Calculated properties

compound; case; functional; remark; ΔQ relative to Pd self-diffusion (ΔEm − Eb, vacancy mechanism, Eb > 0 for attraction) [eV]
Mg substituted at the Pd position in non-crystalline Pd80Si20; averaged over sites; r2SCAN meta-GGA; "this method missed its lab check; a learned potential made the glass; some hops differ from the host atom's; only 1 site gave a value; sites were chosen for an easy hop of the host's atom"; -0.20